Formula  Symmetry  Case  Method  Remark  Result
bare Cu(111)  -  surface Cu atom (bonded to H and 9 Cu, and to Si of the adsorbate; 0.1 Å above the adsorbate-free surface's top heavy atom) beside reacted SiHCl3 (split into Cl2HSi (on Cu) and Cl (on Cu)), coverage 1.14 per nm²  RPBE ΔSCF on r2SCAN+rVV10 geometries  its lab check passed, but had no case like this; other products may be lower  copper 2p3/2 electron binding energy below the Fermi level after calibration against a single experimental peak 933.11 eV; Cu 2p3/2 BE shift from the substrate signal 0.30 eV
gaseous Ru(chd)  -  name: (1,3-cyclohexadiene)ruthenium  ωB97X-D3(BJ)  -  zero-point energy 3.409 eV
adsorbed cyclo[C(C(CH2)2)CHCHC(CH3)CHCH] on the Ru(10-15) surface  -  -  rev-vdW-DF2  -  shortest C–Ru bond length between adsorbate and surface 2.12 Å; length of the longest C-C bond within the adsorbed species 1.51 Å
gaseous Nb(NEt2)3⁻  -  quartet, anion of: tris(diethylamido)niobium  PBE0-D3(BJ)//ωB97X-D3(BJ)  -  electronic energy difference E(doublet) − E(quartet) 0.31 eV
dipalladium silicide  P-62m, hexagonal  Pd randomly substituted for Si, concentration 10% on the silicon sublattice, 3.2 per 100 sites overall, frozen ions, orientationally averaged  r2SCAN + Kubo-Greenwood on PBEsol geometries  not checked against measurements; part may come from the host's own distortion; many defects may have changed form on relaxing  ρ0 72.7 μΩ cm; ρ_res/c (c = defect concentration) 23 μΩ cm per % of sites
ferroelectric orthorhombic hafnium dioxide  -  carbon–fluorine complex (C_O–F_O), most stable geometry for each charge state  DD-r2SCAN  not checked against measurements  E(-3/-1) - E_VBM 6.24 eV; pressure coefficient of ε(-1/-3) − EV 17 meV/GPa; linear pressure coefficient of E_CBM − ε(-1/-3) -6 meV/GPa
metallic silver  Fm-3m, cubic  diffusion of interstitial hydrogen, path: the lowest for long-range travel  r2SCAN  a rival form or path lies close; the same calculation in PBEsol missed its lab check  lowest eigenvalue of the saddle-point elastic dipole tensor relative to the orientation-averaged ground state (positive for lattice expansion) 0.5 eV; intermediate principal value of the saddle-point elastic dipole tensor relative to the orientation-averaged ground state (positive = expansive) 1.7 eV; max. principal value of the migration dipole tensor, transition state minus orientational average of the ground state (> 0 for expansion) 1.7 eV
clean TiN(100)  -  surface Ti atom (bonded to 5 N, and to O of the adsorbate; 0.5 Å above the adsorbate-free surface's top heavy atom) beside adsorbed atomic O, surface coverage 0.86 nm⁻²  RPBE ΔSCF on r2SCAN+rVV10 geometries  its lab check passed, but had no case like this; a bond of the surface opens  Ti 2p3/2 BE shift from the substrate signal 0.27 eV
W(CO)5···HCl precursor complex on the gas-phase oxidative-addition pathway to WHCl(CO)5  -  singlet state  r2SCAN-D4//ωB97X-D3(BJ)  not checked against measurements  enthalpy at 298 K with respect to the infinitely separated reactants -61.3 kJ/mol
gaseous Zn(NiPr2)  -  name: (diisopropylamido)zinc  B2GP-PLYP-D3(BJ)//ωB97X-D3(BJ)  not checked against measurements  IE_v 7.21 eV; VEA 0.97 eV; AEA 1.24 eV; vertical detachment energy of the anion 1.61 eV
reaction dmbd* → CH3C(CH2)C(CH2)CH2* + H* on Al-terminated RuAl(100)  -  dmbd: 2,3-dimethylbutadiene  harmonic transition-state theory on RPBE//rev-vdW-DF2  -  log10 of the forward rate constant in s⁻¹ at 200 °C -2.0; log10 of the forward rate constant in s⁻¹ at 300 °C 0.5; log10 of the forward rate constant in s⁻¹ at 400 °C 2.3; log10 of the reverse rate coefficient in s⁻¹ per surface site at 300 °C, for unit coverages of the reacting species 3.1; log10 of the probability of reaction per surface impingement from the gas at 300 °C -9.9
OH-terminated amorphous SiO2 (4.1 OH nm⁻²)  -  reaction [C7H17NO2Si]H* + Ru(EtCp)2 → [C7H17NO2Si]Ru(EtCp)* + EtCpH (Ru(EtCp)2 = bis(ethylcyclopentadienyl)ruthenium) at a full inhibitor layer of (3-aminopropyl)triethoxysilane (bound by APTES + H* → SiC7H18NO2* + C2H6O; 1.4 per nm²), 1.45 nm² surface unit cell  optB88-vdW//r2SCAN+rVV10  not checked against measurements; an unconfirmed saddle; one patch of a glass that a learned potential made; the slab has a lower form  ETS relative to the separated reactants 1.28 eV; transition-state energy relative to the adsorbed state 2.41 eV